First-principles data

We ran LDA on cobalt monosilicide [Fm-3m] (remark: doubtful: it includes the strain energy of another functional's geometry) and found that its energy relative to the P213 structure is 768.3 meV/atom.